## Zn-site-doped ZnTe (F-43m) with 5.6×10²⁰ Na atoms per cm³ (3.12% of that sublattice), periodically arranged neutral impurities, cell dimensions from r2SCAN+rVV10 for the undoped crystal, no spin-orbit interaction
TASK on r2SCAN geometries results
remark: not checked against measurements
rigid-band EV − EF of the undoped host at the same hole density: 0.164 eV
N(EF) of the undoped host with rigid bands at the same hole concentration: 5.1e+21 per eV per cm³

## amorphous ternary oxide containing gallium and zinc in a mole ratio of 1 to 2, O atom (bonded to 4 Zn; 2.98 Å from the defect) at an O vacancy with one H 2.4 Å away (charge -1; as H on metal; the missing O was bonded to 1 Ga and 3 Zn; the metals nearest to the vacant site are Zn at 1.6 Å, Ga at 1.8 Å, Zn at 2.0 Å, Zn at 2.5 Å and Zn at 3.5 Å)
HSE06 on r2SCAN geometries results
remark: such values missed their lab check; a learned potential made the glass; metals trap two of the electrons, and in HSE06 such forms are almost never as stable as charge +1
¹⁷O C_Q: -1.57 MHz

## Sc2O3 glass, one Ar atom, at one supercell's bottleneck, with a closest Ar–O contact of 2.46 Å and its centre 2.05 Å from the nearest atom of the empty host
PBE0-D3(BJ) on r2SCAN+rVV10 geometries results
remark: not checked against measurements; a learned potential made the glass; bonds of the glass change; the gas only turns or shifts at the saddle; a lower path may be missing
permeation activation energy EP (maximum along the most favorable pathway through the glass, measured from the free gas): 4.56 eV
diffusion activation energy ED (maximum along the most favourable pathway through the glass, measured from the most stable site): 2.41 eV

## Pt(CH2CHCH2)(ad) + O(ad) → Pt(ad) + CH2CH(CH2)O(ad) on Pt(111)
rev-vdW-DF2 results
remark: this method missed its lab check; the saddle has no imaginary mode on a rigid slab; the saddle is only one stage's, and another may be higher; the barrier may be too low, as DFT didn't follow the whole path; DFT didn't follow the whole path
activation energy relative to the separately adsorbed reactants: 2.17 eV

## bare AlN(10-10), surface Al atom (bonded to H and 3 N; 0.1 Å above the adsorbate-free surface's top heavy atom; one of 2 alike) beside reacted Si2H6 (split into H4Si2 (on N) and 2 × H (on Al)), coverage 1.08 per nm²
r2SCAN+rVV10 results
remark: other products may be lower
bond distance R(Al–H): 1.60 angstrom
shortest Al–N bond: 1.88 angstrom
length of the longest aluminum–nitrogen bond: 1.98 angstrom

## InGaZnO4 glass, one N2 molecule, lowest-energy site in one cell, centered 2.47 Å from the nearest atom of the pristine glass, shortest contact N–Zn 2.47 Å
r2SCAN+rVV10 results
remark: not checked against measurements; a learned potential made the glass
insertion energy (from the gas phase, negative when bound): 0.39 eV
ZPE term in the dissolution energy: 0.06 eV

## amorphous In-Ga-Zn-O (In:Ga:Zn = 3:1:1), In atom (neighbours O at 2.13, 2.13, 2.20, 2.30 and 2.40 Å; H at 1.86 Å; nearest metal Ga at 2.93 Å; 1.86 Å from the defect) at an O vacancy with one H 2.8 Å away (charge -1; as H on metal; the missing O was bonded to 3 In; the metals nearest to the vacant site are In at 1.6 Å, In at 1.8 Å, In at 2.3 Å, In at 3.2 Å and Ga at 3.6 Å)
r2SCAN results
remark: not checked against measurements; a learned potential made the glass; it may ionize in a larger cell; metals trap two of the electrons, and in HSE06 such forms are almost never as stable as charge +1; without the cell's charged background, about 0.2 eV higher per unit of positive charge; with the core hole its sign may differ
initial-state In 1s binding energy relative to the average for indium in the defect-free film: 0.30 eV
initial-state In 1s core-level binding energy shift relative to the same atom in the defect-free structure: -0.15 eV

## ZB GaAs, palladium-for-gallium substitution (Pd_Ga), charge -1, spin 1, about C3v symmetry, nucleus: Ga with 4 As at 2.45 to 2.47 Å, 3.95 Å from the atom with the most spin, mean of 6 alike
PBEsol on HSE06 geometries results
remark: the ground state is unsure; sensitive to the k-mesh; the isotropic part lacks core polarization
gallium-69 contact hyperfine constant: 27.4 MHz
b(⁶⁹Ga) (axial hf term, A∥ = a + 2b): 2.71 MHz